DFT results

## gaseous Ru(NH3), name: ammineruthenium
CCSD(T)//ωB97X-D3(BJ) results
remark: not checked against measurements
negative-ion vertical detachment energy (ion made up of loosely held fragments): 1.20 eV

## Si dangling bond (back-bonded to two Ge and one Si) near the HfO2/SiO2/Si0.75Ge0.25(001) interface with Si0.75Ge0.25 strained to Si, 0.6 Å into the Si0.75Ge0.25 from interface 4, the lower (001) face of Si0.75Ge0.25 against SiO2, total charge 0, reaction: Si• + HCl → Si-Cl + H
LC-ωPBE results
remark: one path at one site in one model; a route with other bond changes is lower; the released atom ends up bonded, not free; not checked against measurements
transition-state energy relative to the isolated neutral dangling bond and gas-phase HCl: 2.31 eV

## Co (space group Fm-3m), free-standing 0.56 nm diameter [111] nanowire, 14 atoms per repeat
RPBE on rescaled PBEsol geometries results
remark: this method missed its lab check on elements' work functions
work function Φ: 3.85 eV

## gaseous TiCp2, name: bis(cyclopentadienyl)titanium
ωB97M-V//ωB97X-D3(BJ) results
lowest-energy spin multiplicity: 3

## aqueous Si(OH)3-Cl + OH⁻ reaction (Si-Cl bond broken), extra explicit H2O: 3, etchant: 1 mol/L, pathway: direct, no adduct
DLPNO-CCSD(T)/CBS//B3LYP-D4 plus ωB97M-V/SMD solvation results
remark: this method missed its lab check; the change with temperature is unreliable
log10 of the reaction rate per bond in 1/s from the Eyring equation at 80 °C with 1 M etchant: 6.9

## SiO2 over Si3N4, mean line of the regular Si atoms inside the amorphous SiO2 in a stack
PBEsol ΔSCF on HSE06 geometries results
remark: one small model of the interface; includes this model's interface dipole
Si 2p BE vs. amorphous Si3N4 VBM (calibrated to one measured line): 102.60 eV

## two-atom system of uncharged Mn and Zn in free space, state: lowest found, energy reference: free atoms
scalar-relativistic LDA results
remark: not checked against measurements
interaction energy ΔE_int at 1.2 Å: 34.81 eV
interaction energy ΔE_int at 1.3 Å: 22.70 eV
interaction energy ΔE_int at 1.4 Å: 14.62 eV
interaction energy ΔE_int at 1.5 Å: 9.506 eV
interaction energy ΔE_int at 1.6 Å: 6.243 eV
interaction energy ΔE_int at 1.8 Å: 2.472 eV

## gas-phase dissociation Ru(PhEt)(chd) → Ru(PhEt) + chd, PhEt: ethylbenzene, chd: 1,3-cyclohexadiene
PBE0-D3(BJ)//ωB97X-D3(BJ) results
remark: not checked against measurements
bond strength (BDE, 0 K): 3.59 eV

## clean (110) facet of W, RuO4 adsorbed, 1.13 nm² periodic slab model
r2SCAN+rVV10 results
remark: a lower, reacted state exists
molecular E_ads, negative for exothermic adsorption: -9.63 eV

## AlSb (aluminum antimonide) (space group F-43m, #216), H_i defect, charge state -1
HSE06 (partly with r2SCAN force constants) + T-matrix results
remark: not checked against measurements; the defect's scattering is probably a little low; a weak resonance can come from the cell's size; rough, as an atom is too loosely held to be harmonic
resonant frequency of phonon–defect scattering: 1.3 THz

## decomposition of surface-bound CH2NH2 to surface-bound CHNH2 and hydrogen adatom on Mo(111)
optB88-vdW//rev-vdW-DF2 results
remark: the same calculation in rev-vdW-DF2 missed its lab check
Ea from the adsorbed reactant: 0.67 eV

## baddeleyite (ZrO2), (v_O + v_Zr) complex, charge -3, spin 1/2, on the O site with 3 Zr at a mean 2.09 Å, about C1 symmetry, nucleus: Zr with 6 O at 2.04 to 2.26 Å, with the most spin
r2SCAN on HSE06 geometries results
N↑ − N↓ in the atom's Voronoi cell: 0.391 electrons